Formula; Space group; Case; Functional; Remark; Result; measured
Sc₃InO₆; R-3; lead-on-scandium substitution (Pb_Sc) (site 1 of 2), 1/12 substitution; MS2; -; "calculated largest spacing between adjacent energy levels near the Fermi level 2.231 eV; calculated HOMO-LUMO energy gap ΔEHL 0.210 eV"; -
InGa3Se4Te2; Cm; neutral Te vacancy (next to 1 Ga and 2 In), 30-atom cell; PBEsol; -; "calculated largest spacing between adjacent energy levels near the Fermi level 0.647 eV; calculated HOMO-LUMO energy gap ΔEHL 0.647 eV"; -
Al₃BP₃As; Pmm2; tin-on-phosphorus substitution (Sn_P) (next to 2 Al and 2 B), 1/12 substitution; HSE06; -; "calculated largest spacing between adjacent energy levels near the Fermi level 0.498 eV; calculated HOMO-LUMO energy gap ΔEHL 0.498 eV; cell spin magnetic moment 1 Bohr magnetons; largest single-site spin moment (m_max) 0.134 Bohr magnetons"; -
SrCaPb; Pnma; -; PBE0-1/3; -; "calculated largest spacing between adjacent energy levels near the Fermi level 1.546 eV; calculated HOMO-LUMO energy gap ΔEHL 1.546 eV"; -
pseudobrookite-type MgTi₂O₅; -; tantalum-on-titanium substitution (Ta_Ti), 1/12 substitution; optPBE-vdW; doubtful: the moment doesn't fit the electron count, so bands are partly filled on this k-mesh; "calculated largest spacing between adjacent energy levels near the Fermi level 2.938 eV; calculated HOMO-LUMO energy gap ΔEHL 0.000 eV"; undoped MgTi2O5 (Cmcm): band gap = 3.6 eV (298 K)
Mg2Cd4S3Se3; P3m1; -; M06-SX; -; "calculated largest spacing between adjacent energy levels near the Fermi level 2.140 eV; calculated HOMO-LUMO energy gap ΔEHL 2.140 eV"; -
Cs₂RbK₂CuSb₂; R-3m; -; revPBE0; -; "calculated largest spacing between adjacent energy levels near the Fermi level 2.424 eV; calculated HOMO-LUMO energy gap ΔEHL 2.424 eV"; -
brownmillerite-type Ca₂Al₂O₅; -; antimony-on-calcium substitution (Sb_Ca), 1/8 substitution; DD-RSH-CAM; doubtful; calculated largest spacing between adjacent energy levels near the Fermi level 3.191 eV; -